LAK on r2SCAN geometries run on a-InGaZnO (In:Ga:Zn = 2:3:1), O atom (bonded to 3 In and 1 Ga at 2.11 to 2.22 Å), defect-free, melt-quenched sample 3 (remark: such values missed their lab check; a learned potential made the glass; the sign means little, as η is near 1) finished: NQCC C_Q for ¹⁷O = -2.18 MHz